Q: What does r2SCAN+rVV10 give for the reaction Mg-O-H* + InMe3 → Mg-O-InMe2* + CH4 (next cycle's ligand exchange; following O-H* + MgCp2 → O-Mg(C5H5)* + CpH and then O-Mg(C5H5)* + H2O → O-Mg(OH)* + CpH; the grafted Mg is bonded to two O and one OH of the surface) on α-cristobalite SiO2(101) surface with 4.9 single silanol groups/nm² (slab area 1.63 nm² per cell) (remark: the reference surface relaxed to a lower form; the starting fragment isn't quite the equation's)?
A: The E_HOMO (slab, vs. vacuum, before reaction) is -7.02 eV, the slab LUMO energy relative to vacuum before the reaction step is -1.30 eV and the out-of-plane dipole moment change per cell from the starting surface to the transition state (outward positive) is 0.03 e Å.